DFT results

crystal & symmetry & case & experiment & functional & remark & result \\
\hline
the gas-phase reaction Al(NEtMe)3 + H2O → Al(NEtMe)2(OH) + HNEtMe & - & - & - & transition-state theory on r²SCAN-D4//PBE0-D3(BJ) & not checked against measurements; the saddle lies below the separated products; the reactants first form a complex; the barrier from the reactants' complex may be much higher; at the collision or kT/h limit & decadic logarithm of the rate per molecule (s⁻¹) at T = 200 °C with 100 Pa of the co-reactant 7.0; decadic logarithm of the rate per molecule (s⁻¹) at T = 300 °C with 100 Pa of the co-reactant 6.9 \\
PbHfO3 with the ilmenite structure & - & no external stress & - & HSE06 on r²SCAN+rVV10 geometries & not checked against measurements; the ilmenite-type cell's phonons weren't tested & ΔE vs. perovskite 71.0 meV per formula unit \\
an adlayer of CH3O on N/Ti-terminated TiN(100) & - & 1.07 nm² cell & - & rev-vdW-DF2 & not checked against measurements & adlayer formation energy per adsorbate at 9.3 nm⁻², from CH4(g), H2O(g) and H2(g) 0.05 eV; adlayer formation energy per adsorbate at 10.2 nm⁻², from CH4(g), H2O(g) and H2(g) 0.20 eV; adlayer formation energy per adsorbate at 11.2 nm⁻², from CH4(g), H2O(g) and H2(g) 0.32 eV \\
gaseous SbBr2(NH2)⁺ & - & doublet, cation of: amidodibromoantimony & - & ωB97X-D3(BJ) & - & Sb Hirshfeld charge 0.67 e; Hirshfeld (stockholder) charge of each Br atom 0.08 e; Hirshfeld fragment charge of the amide (NH2) ligand 0.16 e; Hirshfeld spin population on the Sb atom 0.33; Hirshfeld N_α − N_β for each Br atom 0.16; spin population of the amido fragment from Hirshfeld analysis 0.34 \\
gaseous TaCl5(thf) & - & name: pentachloro(tetrahydrofuran)tantalum & - & ωB97M-V//ωB97X-D3(BJ) & - & Ta 5d AO contribution to the excess-electron MO (optimized anion) 69 %; Cl 3p AO contribution to the excess-electron MO (optimized anion) 24 %; weight of the relaxed anion's excess-electron orbital outside the span of the occupied free-atom shells 7 %; excess-electron orbital RMS radius (optimised anion) 1.7 angstrom \\
freestanding (001)-oriented HfO2 thin film 6 cation layers thick, cut from the ferroelectric orthorhombic Pca2_1 phase & - & polar axis c, 1×2 cell, with 2 × (OH⁻ added on the positive face and H⁺ added on the negative face), doped with 1 N for O and 1 F for O per 52 Å² cell, dopants in the outermost cation layer at the polarization's positive face & - & r²SCAN on r²SCAN+rVV10 geometries & the same calculation in r2SCAN+rVV10 missed its lab check; includes a lasting rearrangement of the host & segregation energy relative to the middle of the film (negative if favorable) -1.132 eV per N \\
Cl_Bi in free-standing monolayer BiOCl & - & - & - & rev-vdW-DF2 & not checked against measurements & neutral defect formation energy referenced to Cl2 gas and solid Bi 5.66 eV \\
pristine (110) facet of Mo & - & ordered monolayer of the thiol C12H26S (R-SH → RS* + ½ H2, R = dodecyl) & - & r²SCAN+rVV10 on rev-vdW-DF2 geometries & not checked against measurements; a small difference, which magnifies errors & differential reaction energy per molecule from 3.58 to 4.09 molecules/nm² (negative = favorable) -3.6 eV; differential reaction energy per molecule from 4.09 to 4.77 molecules/nm² (negative = favorable) -3.5 eV \\
amorphous Al2O3 & - & one Kr atom, at one cell's bottleneck, in a ring of 5 Al and 5 O atoms, centred 1.26 Å from the nearest atom of the undisturbed glass, closest contact Kr to O 2.41 Å, at the transition state & - & r²SCAN+rVV10 & a learned potential made the glass; bonds of the glass change & highest harmonic frequency of the guest (host atoms fixed) 260 1/cm; rigid-host harmonic frequency ω of guest mode 2 (in descending order of frequency) 190 1/cm \\
lanthanum-doped wurtzite Al0.67Sc0.33N (8.33% of cation sites) & - & (0001) monodomain film, in-plane biaxial strain +1%, a single quasi-random Al28Sc16La4N48 configuration & - & r²SCAN & the same calculation in r2SCAN+rVV10 missed its lab check & effective piezoelectric coefficient d33,f of a clamped film along the film normal 13.01 pm/V \\
amorphous InGaZnO4 with a low mass density of 5.24 g cm⁻³ & - & O atom (neighbours Ga at 1.85 Å (which has 4 O), Ga at 1.99 Å (5 O), In at 2.23 Å (6 O), In at 2.47 Å (5 O); 3.33 Å from the defect) at an O vacancy (charge +2; the missing O was bonded to 2 Ga and 1 Zn; nearest metals Zn at 2.3 Å, Ga at 2.5 Å, Ga at 2.7 Å, In at 3.3 Å and Ga at 3.8 Å) & - & HSE06 on r²SCAN geometries & such values missed their lab check; a learned potential made the glass; includes a lasting rearrangement of the glass & NQCC C_Q for ¹⁷O -2.96 MHz; EFG asymmetry parameter η 0.57 \\
CoSi2(111) terminating in a Si-Co-Si sandwich layer, without adsorbates & - & reaction H2 → H* + H*, 1.10 nm² periodic slab model & - & RPBE//r²SCAN+rVV10 & not checked against measurements & ΔE_r for forming the adsorbed products from the non-interacting reactants -0.38 eV \\
loss of Cl from Al(CH3CH(CH2)CH3)Cl* to form Al(CH3CH(CH2)CH3)* and Cl* on the mixed Al/Co termination of CoAl(110) & - & - & - & harmonic transition-state theory on RPBE//rev-vdW-DF2 & - & lg(k_fwd/s⁻¹) at 200 °C 10.4; lg(k_fwd/s⁻¹) at 300 °C 10.7; lg(k_fwd/s⁻¹) at 400 °C 11.0; lg(k_rev/s⁻¹) at 300 °C, site-normalised, unit coverages 8.9 \\
Ni2Si & Pnma & (101)-oriented surface, outer planes as cut: Si/Ni/Ni/Ni at depths of 0.0/0.3/0.6/0.7 Å, axes: 5.0 × 3.7 × 7.0 Å & Ni2Si (Pnma): work function = 4.79 eV (polycrystal) & RPBE//rev-vdW-DF2 & not checked against measurements & vacuum work function 4.77 eV \\
gas-phase bond fission of SnH3(NiPr2) yielding SnH2(NiPr2) + H & - & - & - & PBE0-D3(BJ)//ωB97X-D3(BJ) & not checked against measurements & bond dissociation energy D_0 2.84 eV \\
gas-phase dissociative ionization e⁻ + In(hfac) → In⁺ + hfac + 2 e⁻ & - & hfac: hexafluoroacetylacetonato & - & PBE0-D3(BJ)//ωB97X-D3(BJ) & not checked against measurements & thermochemical onset at 0 K 10.02 eV \\